Simulation summary

[vdW-DF-cx] Ir3NiSi2 (space group Ibam) (remark: doubtful: it includes the strain energy of another functional's geometry): ΔE vs. P-4m2 order = 14.17 meV atom⁻¹
[GGA-PBEsol] Ga4NPAs2 (space group Pmm2): ΔE vs. P-4m2 order = -5.631 meV atom⁻¹
[HSE] Cs2BaCdAs2 (space group Pccm): ΔE vs. P-4m2 order = -8.063 meV atom⁻¹
[PBE0] CsK3S2 (space group Ibam) (remark: doubtful: it includes the strain energy of another functional's geometry): ΔE vs. P-4m2 order = -10.01 meV atom⁻¹
[r²SCAN] In4PAsSb2 (space group I-42m): ΔE vs. P-4m2 order = -6.822 meV atom⁻¹